Computed values

DD-r2SCAN predicts that titanium at the zinc position (TiZn) in zinc telluride (ZnTe) (global-minimum configuration found for each charge state) (remark: not checked against measurements) has a transition level above valence band (+1/0) of 0.68 eV, a pressure coefficient of the transition level's height above the valence band (+1/0) of -9 meV/GPa and a pressure coefficient of the transition level's depth below the conduction band (+1/0) of 115 meV/GPa. r2SCAN molecular dynamics gives the recoil ejection of AlO from the surface of clean Al(110) surface after addition of 2.2 O/nm² (outward normal recoil on the AlO moiety as a whole, bridging ligands shared with neighbours included, surface coordination 6 Al-Al/1 Al-O/2 O-Al, Al 1.29 Å down from the highest atom, 0.90 nm² surface cell, 0 K, 8.59 eV, one trajectory, ejecta defined as the kicked atoms with ligands still bound, less any that have separated) a force pulling the departing fragment back (at 108.7 fs) of -3.02 eV/Å, a force pulling the departing fragment back (at 147.5 fs) of 0.29 eV/Å, a force pulling the departing fragment back (at 150.5 fs) of 0.27 eV/Å, a force pulling the departing fragment back (at 153.5 fs) of 0.22 eV/Å and a force pulling the departing fragment back (at 156.5 fs) of 0.20 eV/Å. RPBE on rescaled r2SCAN geometries gives an unsupported (111) film with a thickness of 3.04 nm, made of zirconium mononitride (ZrN) (Fm-3m) (23-atomic-layer slab, Zr termination on both surfaces, 300 K, current ∥ [10-1]) (remark: not checked against measurements; functionals differ widely on its moments; another spin state competes) a ballistic conductance per width of 24.2 G₀/nm, a ballistic conductance per cross-sectional area of 0.611 ×10¹⁵ S/m², a ratio to the bulk's ballistic conductance per area of 0.549, a ratio to the bulk's conductivity (at the same constant relaxation time) of 0.327 and a share of the ballistic conductance in the better-conducting spin channel of 50 %. r2SCAN+rVV10//rev-vdW-DF2 gives the reaction HCOOH* → HCO* + OH* on Ru(0001) precovered with 2.9 tmm per nm² (1.02 nm² cell, tmm: trimethylenemethane) (remark: the same calculation in rev-vdW-DF2 missed its lab check on clean surfaces' barriers; any barrier to entering the layer is left out) an energy of the transition state relative to the gas-phase reactant of -0.63 eV. RPBE//rev-vdW-DF2 predicts that the reaction CoH(PF3)4* → Co(PF3)4* + H* on Co(0001) (remark: this method puts whole depositions too far uphill) has a reaction energy (each species adsorbed separately) of 0.84 eV. HSE06 (relaxed in HSE06) predicts that fluorine substituting for oxygen in amorphous InGaZnO4 generated with a cooling rate of 3 K/ps (originally fourfold-coordinated O site, 2.02 Å to Zn, 2.07 Å to In, 2.10 Å to Zn, 2.12 Å to In, Fermi level at the bottom of the conduction band, ½F2 and ½O2 as references) (remark: a learned potential made the glass; not checked against measurements; one site in one model; includes a lasting rearrangement of the glass) has a formation energy (charge +1) of -1.09 eV. r2SCAN on r2SCAN+rVV10 geometries predicts that a C atom (bonded to 3 H and B, and to Ir of the surface; one of 3 alike) of intact adsorbed BMe3 on bare Ir(111) (coverage 0.98 per nm²) (remark: at best metastable, as a reacted form is lower) has a Bader charge of C (ground state) of -0.70 e, a Bader charge of C (with the core hole, counting its charge) of -1.37 e and an adsorbate's gain of Bader electrons with the core hole (which overstates the charge transfer) of 0.58. harmonic transition-state theory on r2SCAN+rVV10//rev-vdW-DF2 gives the reaction MoCp2* + H* → Mo(Cp)* + CpH* on Mo/N-terminated β-Mo2N(001) (remark: the same calculation in rev-vdW-DF2 missed its lab check on barriers; an adsorbate's ring lies on the surface, and has nearly left its metal; a lower path, on which other bonds change too, may exist; only an estimate, as no saddle converged) a log10 of the forward rate constant in s⁻¹ (200 °C, per site at unit coverages) of -11.0, a log10 of the forward rate constant in s⁻¹ (300 °C, per site at unit coverages) of -6.6 and a log10 of the forward rate constant in s⁻¹ (400 °C, per site at unit coverages) of -3.5. PBEsol (partly with r2SCAN force constants) + T-matrix and Boltzmann transport gives Si on N's site in wurtzite AlN (P63mc) (charge +1, 2 unpaired electrons, no free-carrier scattering, 1e20 defects/cm³, averaged over directions) (remark: the same calculation in r2SCAN missed its lab check on dopants that give free carriers; the defect's scattering is probably a little low; leaves out scattering by the defect's spin or reorientation; from a small supercell, whose images affect the defect strongly; sensitive to a small gap between the defect's levels) a lattice thermal conductivity at 300 K (with only the defect's force-constant change) of 70.5 W/(m K). rev-vdW-DF2 predicts that the reaction Hf(cyclo[CCHCHCHCH])(NH)* → Hf(NH)* + cyclo[CCHCHCHCH]* on Hf/N-terminated HfN(100) (remark: this method missed its lab check; a much lower path may exist; DFT didn't follow the whole path; the saddle is mainly another motion than the bond's breaking) has an activation barrier from the adsorbed reactant of 2.18 eV. RPBE on r2SCAN geometries gives Sb at an Ti site in a-Ti38B25N37 (arithmetic mean over sites) (remark: not checked against measurements; a learned potential made the glass) a substitution energy (against bulk Sb and bulk Ti) of 4.89 eV. r2SCAN+rVV10 on rev-vdW-DF2 geometries gives an ordered monolayer of the carboxylic acid C9H18O2 (R-COOH → RCOO* + ½ H2, R = octyl) on bare Rh(111) (5.36 molecules per nm², 1 per cell) (remark: not checked against measurements) a reaction energy per molecule (from the uncoated surface and the gas, negative if favourable) of -1.59 eV and a work function of the uncoated surface of 5.25 eV. HISS + one-dimensional multiphonon theory with HSE06 coupling gives cobalt at the aluminum position (CoAl) in rhombohedral LAO (R-3c) (μ_tot(q = +1) = 1 μB, μ_tot(q = 0) = 0 μB) (remark: other routes probably dominate; such values missed their lab check badly, and real capture can be far faster) a direct multiphonon capture cross-section at 300 K (hole capture at charge 0) of 1.2e-17 cm². RPBE//r2SCAN+rVV10 predicts that the etch step *OH + *OH → *O + H2O(g) (H2O forming from OH and a neighbouring OH; once the site has reacted with 2 HF) on pristine (010) facet of β-phase Ga2O3 (supercell cross-section 1.37 nm²) (remark: not checked against measurements; a better way to the gas may need less; a higher saddle may lie on the way; the initial surface may have a lower form; the saddle covers only a later part of the step; the surface is metastable, as it has a lower form) has an overall barrier (largest rise from any state to a later one, desorption included) of 2.12 eV. r2SCAN predicts that an O atom (bonded to 1 In and 2 Ga; to 2 In and 2 Ga without the defect; 2.97 Å from the defect) at an O vacancy holding one H (charge -1; as H on metal; the missing O was bonded to 1 In, 1 Ga and 1 Zn; nearest metals In at 1.9 Å, Ga at 2.0 Å, Zn at 2.4 Å, In at 2.5 Å and Ga at 3.0 Å) in amorphous In-Ga-Zn oxide (In:Ga:Zn = 3:2:1) (remark: not checked against measurements; a learned potential made the glass; it may ionize in a larger cell; metals trap two of the electrons, and in HSE06 such forms are almost never as stable as charge +1; includes a lasting rearrangement of the glass; without the cell's charged background, about 0.2 eV higher per unit of positive charge; with the core hole its sign may differ) has an initial-state O 1s binding-energy shift (relative to its element's mean in the defect-free film) of -0.16 eV and an initial-state O 1s binding-energy shift (relative to the same atom without the defect) of -0.13 eV. r2SCAN gives an extra O atom in amorphous Ni55W45 (in one cell, at the most stable site, with nearby atoms W 2.02, W 2.07, W 2.09, W 2.12, W 2.20 Å away) (remark: a learned potential made the glass) a vibrational frequency of O in the fixed host (lowest of three modes) of 483 cm⁻¹, a vibrational frequency of O in the fixed host (middle of three modes) of 498 cm⁻¹ and a vibrational frequency of O in the fixed host (highest of three modes) of 536 cm⁻¹. r2SCAN on r2SCAN+rVV10 geometries gives chlorine-doped γ-InSe, R3m, with Cl substituting for 2% of the Se atoms (3.4×10²⁰ /cm³) (bulk layered crystal, charge-neutral dopants in a periodic supercell, site adjacent to 3 In (upper half of its layer in z), lattice of the undoped host from r2SCAN+rVV10, spin-orbit omitted) (remark: the same calculation in HSE06 missed its lab check) a computed change in the band gap (undoped host with as many electrons in jellium) of -0.003 eV. LAK on r2SCAN geometries gives R3m InGaZnO4 with 11.1% of the In atoms replaced by La (1.4×10²¹ cm⁻³) (host crystal with unmixed Ga and Zn layers at its undoped r2SCAN lattice constants, regularly spaced neutral dopants, without spin-orbit effects) (remark: not checked against measurements) a number of free carriers per dopant in the host's bands of 0.00. PBEsol predicts that polar orthorhombic (Pca21) Hf0.5Zr0.5O2 with La on 6.25% of the cation sites and W on 3.12% of the cation sites (stress-free, one quasi-random Zr15Hf14La2WO64 cell, uniform polarization reversal through the tetragonal structure) (remark: not checked against measurements) has a switching barrier of 35.3 meV per formula unit, an energy of the reversed state relative to the start, with the dopants left in place of -8.9 meV per formula unit and a spontaneous polarization (half the charge switched along c) of 51.3 μC/cm². HSE06 (partly with r2SCAN force constants) + T-matrix and Boltzmann transport gives hydrogen at the phosphorus position (HP) in cubic boron phosphide (defect charge +2, H in a relaxed off-site position, scattering by free carriers excluded) (remark: the same calculation in r2SCAN missed its lab check on dopants that give free carriers; rough, as it's largely extrapolated to long waves; from a small supercell, whose images affect the defect strongly) a lattice thermal conductivity at 300 K (1e21 defects/cm³) of 44.1 W/(m K). transition-state theory with Eckart tunneling on ωB97M-V//ωB97X-D3(BJ) gives the gas-phase silylation IrCl(CO)3 + SiH2Cl2 → Ir(SiHCl2)(CO)3 + HCl (remark: not checked against measurements) a log10 of the rate constant in cm³ molecule⁻¹ s⁻¹ (100 °C, high-pressure limit) of -21.4, a log10 of the rate constant in cm³ molecule⁻¹ s⁻¹ (200 °C, high-pressure limit) of -20.0, a log10 of the rate constant in cm³ molecule⁻¹ s⁻¹ (300 °C, high-pressure limit) of -19.1 and a log10 of the rate constant in cm³ molecule⁻¹ s⁻¹ (400 °C, high-pressure limit) of -18.4. binary-encounter-Bethe (BEB) theory on G0W0 levels//ωB97X-D3(BJ) predicts that gaseous SeF4 (name: selenium tetrafluoride) (remark: not checked against measurements) has a total electron-impact ionization cross section at 15 eV of 0.0735 Å², a total electron-impact ionization cross section at 20 eV of 1.05 Å², a total electron-impact ionization cross section at 30 eV of 3.44 Å², a total electron-impact ionization cross section at 50 eV of 6.12 Å², a total electron-impact ionization cross section at 70 eV of 7.27 Å² and a total electron-impact ionization cross section at 100 eV of 7.80 Å². HSE06 on r2SCAN+rVV10 geometries gives Sr-Ge co-doped wurtzite AlN with 8.33% Sr and 8.33% Ge on the cation sites (cell relaxed to zero stress, single Al40Sr4Ge4N48 SQS, all units switched together via the layered hexagonal phase) a computed band gap (at the transition state) of 3.23 eV. r2SCAN predicts that the 12 O atoms (those within 4 Å of the defect) at an O vacancy (charge +2; the missing O was bonded to 2 In, 1 Ga and 1 Zn; nearest metals Zn at 2.0 Å, Ga at 2.5 Å, In at 2.6 Å, In at 2.7 Å and Ga at 2.8 Å) in amorphous In-Ga-Zn oxide (In:Ga:Zn = 2:1:2) (remark: not checked against measurements; a learned potential made the glass; without the cell's charged background, about 0.2 eV higher per unit of positive charge) has a mean initial-state O 1s binding-energy shift (relative to the same atoms without the defect) of 0.24 eV. rev-vdW-DF2 gives adsorbed Al(CH3)2Cl → adsorbed Al(CH3)2 + adsorbed Cl on Al/Ni-terminated NiAl(110) bearing 3.0 Me-amd ligands per nm² (1.64 nm² cell, Me-amd: N,N'-dimethylacetamidinate) (remark: this method missed its lab check on clean surfaces' barriers; it binds differently on the clean surface; the clean surface's cell may differ in width) an energy of the transition state less that on the clean surface, both relative to the gas of 1.47 eV. LAK on r2SCAN geometries predicts that an In atom (bonded to 5 O; 3.99 Å from the defect) (the lower in coupling of 2 such) at an O vacancy with one H 2.2 Å away (charge -1; as H on metal; the missing O was bonded to 1 In, 1 Ga and 2 Zn; the metals nearest to the vacant site are Zn at 1.4 Å, Ga at 1.5 Å, Zn at 2.0 Å, In at 2.4 Å and Zn at 3.4 Å) in a-InGaZnO (In:Ga:Zn = 4:2:3) (remark: such values missed their lab check, which had only other elements; a learned potential made the glass; it may ionize in a larger cell; metals trap two of the electrons, and in HSE06 such forms are almost never as stable as charge +1) has a quadrupole coupling C_Q of ¹¹⁵In of -166 MHz. PBEsol on r2SCAN geometries predicts that manganese at the niobium position (MnNb) in Nb4N3 (I4/mmm) (lowest-energy inequivalent site) (remark: not checked against measurements) has a solution energy (against bulk Mn and bulk Nb) of 2.04 eV. harmonic transition-state theory on rev-vdW-DF2 gives the reaction Ti(N(CH3)2)Cl* → Ti(N(CH3)2)* + Cl* on Si/Ti-terminated Ti5Si3(0001) (remark: this method missed its lab check on barriers; the program warned about an electronic state) a log10 of the forward rate constant in s⁻¹ (200 °C) of 8.3, a log10 of the forward rate constant in s⁻¹ (300 °C) of 9.0, a log10 of the forward rate constant in s⁻¹ (400 °C) of 9.5 and a log10 of the backward rate constant in s⁻¹ (300 °C, per site at unit coverages) of 6.0. LAK on r2SCAN geometries gives a Zn atom (bonded to 5 O; 2.71 Å from the defect) at interstitial H (charge +1; as a hydroxyl; nearest metals Zn at 2.3 Å, Zn at 2.4 Å, Ga at 2.6 Å, Zn at 2.7 Å and Zn at 3.1 Å) in amorphous Ga-Zn oxide (Ga:Zn = 1:2) (remark: such values missed their lab check; a learned potential made the glass; includes a lasting rearrangement of the glass; the sign means little, as η is near 1) a quadrupole coupling C_Q of ⁶⁷Zn of 8.1 MHz. r2SCAN with semicore states gives an O atom (bonded to 2 Ga and 1 Zn at 1.83 to 2.00 Å) in a-GaZnO (Ga:Zn = 2:1) (quenched structure 5, no defects) (remark: such values missed their lab check; a learned potential made the glass) a quadrupole coupling C_Q of ¹⁷O of 5.14 MHz. HSE06 predicts that nitrogen at an interstitial site adjacent to tantalum at the hafnium position (N_i–Ta_Hf) in baddeleyite-type hafnia (charge -3, spin 1/2, about C1 symmetry, nucleus: O with 1 Ta at 2.00 Å and 2 Hf at 2.03 Å, 2.0 Å from the atom with the most spin) has a principal ¹⁷O hyperfine value (smallest in size) of 3.16 MHz, a principal ¹⁷O hyperfine value (middle in size) of 3.53 MHz, a principal ¹⁷O hyperfine value (largest in size) of -7.76 MHz and a core-polarization part of the isotropic ¹⁷O hyperfine coupling of 1.47 MHz. r2SCAN with semicore states gives an O atom (bonded to 2 Ga and 1 Zn at 1.84 to 2.01 Å) in amorphous In-Ga-Zn oxide (In:Ga:Zn = 1:1:2) (defect-free, quenched sample 7) (remark: such values missed their lab check; a learned potential made the glass) a quadrupole coupling C_Q of ¹⁷O of 5.40 MHz.